Simulation summary

Formula & Symmetry & System & Method & Remark & Result \\
\hline
amorphous In-Zn oxide (In:Zn = 1:5) & - & In atom (bonded to 5 O at 2.06 to 2.30 Å), defect-free, quenched sample 1 & r2SCAN meta-GGA & such values missed their lab check, which had only other elements; a learned potential made the glass & ¹¹⁵In quadrupolar coupling constant C_Q -221 MHz; asymmetry parameter η of the electric field gradient tensor 0.71 \\
EI fragmentation pathway LiI + e⁻ → Li⁺ + I + 2e⁻ (gas phase) & - & - & r2SCAN-D4//ωB97X-D3(BJ) & not checked against measurements & 0 K thermochemical threshold energy 8.86 eV \\
H-covered Si(001)-2×1 with unrebonded SB steps & - & reaction SiHCl(g) + H* → SiH2Cl* (insertion in a surface bond) at a surface Si atom at a step's edge, 4.73 nm² cell & transition-state theory on ωB97M-V//r2SCAN+rVV10 & not checked against measurements & log10(k/s⁻¹) from the adsorbed state at 800 °C 11.3; log10(k/s⁻¹) from the adsorbed state at 1000 °C 11.5 \\
rutile SnO2 & P42/mnm & Al on Sn's site, charge +1, spin 1, about C1 symmetry, nucleus: Sn with 6 O at 2.06 to 2.09 Å, 3.68 Å from the atom with the most spin & DD-PBE0 on HSE06 geometries & - & atomic spin population (Voronoi partitioning) -0.001 electrons \\
amorphous InGaZnO4 generated with a cooling rate of 3 K/ps & - & In atom (neighbours O at 2.10, 2.12, 2.17, 2.21 and 2.41 Å; nearest metal In at 3.18 Å; 2.02 Å from the defect) at an O vacancy (charge +1; the missing O was bonded to 2 In and 1 Zn; nearest metals Zn at 1.9 Å, In at 2.0 Å, In at 2.0 Å, Ga at 3.3 Å and Zn at 3.6 Å) & LAK on r2SCAN geometries & a learned potential made the glass; this form is never the stable one in HSE06 & l = 0 component of the spin population in the atom's PAW augmentation sphere 0.043 electrons; spin-up minus spin-down p occupancy of the atom's PAW sphere 0.029 electrons; on-site d spin population (PAW sphere) 0.007 electrons \\
zinc-blende CdTe & F-43m & interstitial H, charge -1, C2v symmetry, local vibrational mode: the 2nd highest of 3 & RPBE at r2SCAN's lattice & - & ω_harm (64-site cell, 1 k-point) 847 cm^-1 \\
elementary step CCCHCO* + * → CCHCC* + O* on Cu(111) & - & - & harmonic transition-state theory on optB88-vdW//rev-vdW-DF2 & the same calculation in rev-vdW-DF2 missed its lab check on barriers & log10 of the forward rate constant in s⁻¹ at 200 °C -7.0; log10 of the forward rate constant in s⁻¹ at 300 °C -3.6; log10 of the forward rate constant in s⁻¹ at 400 °C -1.2; log10 of the reverse rate constant in s⁻¹ at 300 °C, per site at unit coverages 6.0 \\
reaction Ir(EtCp)* + O* → Ir* + cyclo[C(CH2CH3)(O)CHCHCHCH]* on Ir(111) & - & - & optB88-vdW//rev-vdW-DF2 & this method puts whole depositions too far uphill & ΔE of reaction with adsorbates at infinite separation 1.16 eV \\
Ru(0001) with one Ru atom 2.1 Å below the surface replaced by Ta & - & - & r2SCAN+rVV10 on rescaled rev-vdW-DF2 geometries & the same calculation in rev-vdW-DF2 missed its lab check on pure metals & Ta_Ru defect formation energy with chemical potentials from solid Ta and solid Ru -1.22 eV; E_seg (vs. equivalent site 4.2 Å deep, negative when this site is preferred) -0.54 eV \\
amorphous In-Zn-O with In:Zn = 5:1 & - & In atom (bonded to 5 O; to 6 O without the defect; 2.74 Å from the defect) at an O vacancy holding two H (charge 0; as two H on metals; the missing O was bonded to 4 In and 1 Zn; nearest metals Zn at 1.7 Å, In at 2.4 Å, In at 2.6 Å, In at 2.7 Å and In at 2.7 Å) & HSE06 on r2SCAN geometries & such values missed their lab check, which had only other elements; a learned potential made the glass & ¹¹⁵In quadrupolar coupling constant C_Q 253 MHz \\
a-InGaZnO (In:Ga:Zn = 10:1:1) & - & O atom (bonded to 3 In and 1 Zn at 2.11 to 2.26 Å), defect-free, quenched sample 3 & HSE06 on r2SCAN geometries & such values missed their lab check; a learned potential made the glass; the sign means little, as η is near 1 & ¹⁷O quadrupole coupling constant (C_Q) -2.89 MHz \\
amorphous Ga2O3 & - & O atom (neighbours Ga at 1.86 Å (which has 4 O), Ga at 1.93 Å (3 O), Ga at 1.96 Å (6 O); 3.17 Å from the defect) at interstitial H (charge 0; as a hydroxyl; nearest metals Ga at 2.4 Å, Ga at 2.6 Å, Ga at 2.6 Å, Ga at 3.2 Å and Ga at 3.2 Å) & HSE06 on r2SCAN geometries & not checked against measurements; a learned potential made the glass; this form is never the stable one in HSE06 & ¹⁷O isotropic hyperfine coupling constant -132 MHz; ¹⁷O hyperfine coupling Axx (smallest-magnitude principal value) -120 MHz; ¹⁷O HFC tensor principal value of intermediate magnitude -121 MHz; largest-magnitude principal component of the oxygen-17 hyperfine interaction -155 MHz \\
H adatom on clean m-ZrO2(001) & - & coverage 0.93 per nm² & ωB97M-V//r2SCAN+rVV10 & not checked against measurements; the surface is metastable, as it has a lower form & adsorption energy, negative when adsorption is favourable -1.57 eV; adsorption energy referenced to half a gas-phase H2 molecule 0.78 eV \\
gaseous tris(dimethylamido)indium (In(NMe2)3) & - & C atom (bonded to 3 H and N; one of 6 alike), isolated molecule & HSE06 ΔSCF on r2SCAN+rVV10 geometries & its lab check passed, but lacked some of these elements & binding energy Eb of the carbon 1s level with respect to the vacuum level on a scale anchored to one measured peak 290.96 eV; C 1s BE shift from C with 4 bonded H neighbors in CH4 vapor 0.12 eV \\
a-InGaZnO (In:Ga:Zn = 1:3:6) & - & O atom (neighbours Zn at 1.96 Å (which has 4 O), In at 2.05 Å (5 O), Zn at 2.09 Å (5 O), Zn at 2.27 Å (4 O); 2.55 Å from the defect) at interstitial H (charge -1; as H on metal; nearest metals Zn at 1.6 Å, Zn at 1.7 Å, Ga at 2.3 Å, Zn at 2.8 Å and In at 3.1 Å) & LAK ΔSCF on r2SCAN geometries & not checked against measurements; a learned potential made the glass; usually not the lowest form at this charge; without the cell's charged background, about 0.2 eV higher per unit of positive charge & ΔEB(O 1s) with respect to the pristine-film O average -0.34 eV \\
MoC (molybdenum monocarbide) & P-6m2, No. 187 & vacancy-mediated migration of Co, on Mo's site, paired with a vacancy of Mo & PBEsol on r2SCAN geometries & not checked against measurements; activation energies built on it missed their lab check & activation energy for migration within the (001) plane 2.93 eV; upper bound on the migration barrier for three-dimensional diffusion 3.40 eV; peak energy of the highest impurity–vacancy exchange step, measured from the most strongly bound impurity–vacancy pair 2.42 eV \\
Mo & Im-3m & adsorbed atomic Cl on the (110) surface, unreconstructed, with the step along [1-11], on the vicinal (5 4 -1) surface with terraces 11.5 Å wide, one Cl per 8.1 Å of step, with Cl at the step, bonded to 2 Mo of the terrace and 1 Mo of the step's edge & DFT (PBEsol) & not checked against measurements; on a coarse k-mesh; may be a saddle & relative energy (lowest-energy step site set to zero) 0.42 eV \\
the gas-phase reaction Sc(MeCp)3 → Sc(MeCp)2 + MeCp & - & - & ωB97M-V//PBE0-D3(BJ) & not checked against measurements & bond dissociation energy at 298 K (as an enthalpy) 291.5 kJ/mol; ΔG (298 K, 1 bar) 226 kJ/mol; ΔG (500 K, 1 bar) 181 kJ/mol; ΔG (700 K, 1 bar) 136 kJ/mol \\
amorphous SiC:H dielectric whose H atomic fraction is 42% (represented by Si40C44H60) & - & one CO2 molecule & rev-vdW-DF2 on r2SCAN+rVV10 geometries & not checked against measurements; the glass is a bond-switching model; for the intact gas, which may also react with the glass & median over 5 cells of the minimum solution energy (relative to the free gas, negative if bound) -0.10 eV \\
Si0.5Ge0.5(100)-p(2×2) (bare surface, buckled dimers) & - & SiCl4 adsorbed, 1.22 nm² cell, gas at 10 Pa & transition-state theory on optB88-vdW//r2SCAN+rVV10 & not checked against measurements; one random arrangement of the alloy & log10 of the fractional coverage of physisorbed or chemisorbed intact molecules in equilibrium with the gas at 250 °C, not counting reactions -7.1 \\
hydroxylated bixbyite In2O3(111), with 3.4 bridging OH per nm² & - & C atom (in C9H24HfN3; bonded to 3 H and N; C-N 1.45 Å) of the adsorbed product of the step O-H* + Hf(NEtMe)4 → O-Hf(NEtMe)3* + HNEtMe, coverage 0.56 per nm² & r2SCAN on r2SCAN+rVV10 geometries & the product may have lower forms & ground-state partial charge on C from Bader analysis 0.41 e; net Bader charge of the core-ionized carbon atom, core-hole charge included -0.73 e; screening electrons gained by the adsorbate with the core hole (Bader count, which overstates charge transfer) 0.18 \\
OH-terminated α-cristobalite SiO2(101) bearing 4.9 single Si–OH groups per square nanometer & - & O atom (in C3H7O2Si; bonded to C and Si) of the adsorbed product of the step O-SiMe2(NMe2)* + HCOOH → O-SiMe2(O2CH)* + HNMe2 (earlier: SiMe2(NMe2)2 binds at O-H and loses NMe2 as HNMe2), coverage 0.61 per nm² & PBEsol ΔSCF on r2SCAN+rVV10 geometries & its lab check passed, but had no case like this; the product may have lower forms & oxygen 1s ionisation energy referred to the adsorbate-free surface's vacuum level after calibration against a single measured line 539.56 eV; O 1s relative binding energy (substrate line set to zero) 1.62 eV \\
cleavage of HCl* to Cl* + H* on Rh(111) with a preadsorbed I adlayer of areal density 6.0 nm⁻² & - & 1.01 nm² cell & rev-vdW-DF2 & this method missed its lab check on clean surfaces' barriers & activation energy from the adsorbed reactant 0.14 eV; reverse activation energy relative to the separately adsorbed products 0.79 eV \\
XeF2 adsorbed on a bare CoSi2(111) slab with a Si-Co-Si surface trilayer & - & coverage 0.91 per nm², reacted: split into Xe (unbound) and 2 × F (on Si), 2 Xe-F bonds opened & r2SCAN+rVV10 & not checked against measurements & adsorption energy with surface reaction, referenced to the gas-phase molecule (exothermic negative) -6.95 eV \\